{"compound": "gamma-germanium telluride", "space_group": "Pnma", "system": "pressure: 4 GPa", "expt.": "GeTe (R3m) at ambient pressure: refractive index = 6", "method": "r2SCAN+rVV10", "remark": "doubtful: the k-mesh, or the interpolation on it, may be too coarse", "reflectance at 589 nm [%]": 77.19, "index of refraction at 589 nm": 3.465, "k (589 nm)": 6.389}
{"compound": "Cu4Ge2Se3S3", "space_group": "Pm", "method": "DFT-PBEsol", "reflectance at 589 nm [%]": 10.90, "index of refraction at 589 nm": 1.651, "k (589 nm)": 0.619, "index of refraction at 193 nm": 2.100, "k (193 nm)": 1.797}
{"compound": "wolframite-type manganese molybdate", "space_group": "P2/c", "expt.": "MnMoO4 (C2/m): refractive index = 2.11 (mean index, strongly birefringent)", "method": "DFT-PBEsol", "remark": "not the ground state", "reflectance at 589 nm [%]": 23.31, "index of refraction at 589 nm": 2.056, "k (589 nm)": 1.177, "index of refraction at 193 nm": 1.652, "k (193 nm)": 1.271}
{"compound": "BaNiCl6", "space_group": "R-3m", "system": "pressure: 4 GPa", "method": "DFT-r2SCAN", "remark": "doubtful: two programs disagree under PBEsol", "reflectance at 589 nm [%]": 27.21}
{"compound": "Zr2MoSi2", "space_group": "P4/mbm", "system": "+1.8% shear strain between [110] and [001]", "method": "DFT-r2SCAN", "reflectance at 589 nm [%]": 52.70, "index of refraction at 589 nm": 3.703, "k (589 nm)": 3.033, "index of refraction at 193 nm": 2.334, "k (193 nm)": 2.166}
{"compound": "ferberite (FeWO4)", "space_group": "P2/c", "expt.": "refractive index = 2.4 (ferberite, at 671 nm)", "method": "MVS", "reflectance at 589 nm [%]": 11.01, "index of refraction at 589 nm": 1.965, "k (589 nm)": 0.203, "index of refraction at 193 nm": 1.801, "k (193 nm)": 1.258}
{"compound": "WC-type ruthenium monoboride", "method": "SOGGA", "reflectance at 589 nm [%]": 44.48, "index of refraction at 589 nm": 3.656, "k (589 nm)": 2.159, "index of refraction at 193 nm": 2.372, "k (193 nm)": 2.021}
{"compound": "TlYbF3", "space_group": "Pm-3m", "system": "on the lattice of CsYbF3", "method": "HSE06+BSE", "reflectance at 589 nm [%]": 9.567, "index of refraction at 589 nm": 1.896}
{"compound": "tantalum phosphide", "space_group": "I41md", "system": "+3% biaxial strain parallel to (100)", "method": "WC", "reflectance at 589 nm [%]": 49.00, "index of refraction at 589 nm": 4.068, "k (589 nm)": 2.495, "index of refraction at 193 nm": 2.303, "k (193 nm)": 2.833}
{"compound": "Ir4AgGa3", "space_group": "P4/mmm", "method": "DFT-PBEsol", "reflectance at 589 nm [%]": 51.15, "index of refraction at 589 nm": 3.271, "k (589 nm)": 2.922, "index of refraction at 193 nm": 2.380, "k (193 nm)": 2.049}
{"compound": "Ta2Zn", "space_group": "Fmmm", "system": "+2% [010] uniaxial strain, lateral dimensions fixed", "method": "WC", "reflectance at 589 nm [%]": 53.87, "index of refraction at 589 nm": 3.125, "k (589 nm)": 3.175, "index of refraction at 193 nm": 1.365, "k (193 nm)": 2.452}
{"compound": "TlAlPo2", "space_group": "I4/mcm", "system": "+4.5% biaxial strain parallel to (001)", "method": "DFT-PBEsol", "reflectance at 589 nm [%]": 48.88, "index of refraction at 589 nm": 4.920, "k (589 nm)": 1.857, "index of refraction at 193 nm": 0.935, "k (193 nm)": 2.103}
{"compound": "Zn3HgSe2Te2", "space_group": "Amm2", "system": "on the lattice of Cd3HgSe2Te2", "method": "DFT-PBEsol", "reflectance at 589 nm [%]": 35.12, "index of refraction at 589 nm": 3.383, "k (589 nm)": 1.284, "index of refraction at 193 nm": 1.409, "k (193 nm)": 2.150}
{"compound": "BaBiO3", "space_group": "Pm-3m", "system": "at 8 GPa", "method": "DFT-PBEsol", "reflectance at 589 nm [%]": 2.028, "index of refraction at 589 nm": 1.322, "k (589 nm)": 0.074, "index of refraction at 193 nm": 2.366, "k (193 nm)": 1.053}
{"compound": "GeSn8C", "space_group": "Cm", "method": "DFT-PBEsol", "reflectance at 589 nm [%]": 47.55, "index of refraction at 589 nm": 4.240, "k (589 nm)": 2.208, "index of refraction at 193 nm": 0.668, "k (193 nm)": 2.062}
{"compound": "Y2Zn17", "space_group": "R-3m", "system": "+2.4% biaxial strain parallel to (0001)", "method": "DFT (LDA)", "reflectance at 589 nm [%]": 70.17, "index of refraction at 589 nm": 3.646, "index of refraction at 193 nm": 0.355, "k (193 nm)": 1.993}
{"compound": "BaZnO2", "space_group": "P4/nmm", "method": "HSE06+BSE", "reflectance at 589 nm [%]": 13.51, "index of refraction at 589 nm": 2.162}
{"compound": "HfZrAl4", "space_group": "F-43m", "method": "DFT (LDA)", "reflectance at 589 nm [%]": 60.01, "index of refraction at 589 nm": 4.117, "k (589 nm)": 3.873, "index of refraction at 193 nm": 1.289, "k (193 nm)": 2.653}
{"compound": "Hf2TiSe3Te3", "space_group": "P3m1", "method": "MS-PBEl", "remark": "doubtful", "reflectance at 589 nm [%]": 33.55, "k (589 nm)": 1.385}
{"compound": "Zr2Ta3Cr", "space_group": "R-3m", "system": "under uniaxial strain of +2.4% in the [1-100] direction", "method": "LAK", "reflectance at 589 nm [%]": 57.00, "index of refraction at 589 nm": 3.600, "k (589 nm)": 3.511, "index of refraction at 193 nm": 1.452, "k (193 nm)": 2.537}
{"compound": "Hg3ZnS2Se2", "space_group": "Cmm2", "method": "TM", "reflectance at 589 nm [%]": 31.37, "index of refraction at 589 nm": 3.347, "k (589 nm)": 0.783, "index of refraction at 193 nm": 2.201, "k (193 nm)": 1.488}
{"compound": "CsMgIrCl6", "space_group": "P312", "method": "DFT-HSE06", "reflectance at 589 nm [%]": 8.452, "index of refraction at 589 nm": 1.820, "k (589 nm)": 0.000, "index of refraction at 193 nm": 2.236, "k (193 nm)": 1.032}
{"compound": "PtCu3", "space_group": "Pmm2", "system": "under uniaxial strain of -3% in the [010] direction", "method": "DFT-PBEsol", "reflectance at 589 nm [%]": 65.65, "index of refraction at 589 nm": 2.189, "k (589 nm)": 3.914, "index of refraction at 193 nm": 1.275, "k (193 nm)": 1.692}
{"compound": "hafnium germanate", "space_group": "Cmmm", "system": "-2.4% biaxial strain parallel to (100)", "method": "HSE06+BSE", "reflectance at 589 nm [%]": 12.43, "index of refraction at 589 nm": 2.089}